hybrid DFT (HSE06) predicts that Cs₂Pb₂IBr₅ [I4/mmm] (remark: doubtful: it includes the strain energy of another functional's geometry) has an E_mix (ref. CsPbBr₃ and CsPbI₃, both Pm-3m) of 3.480 meV/atom.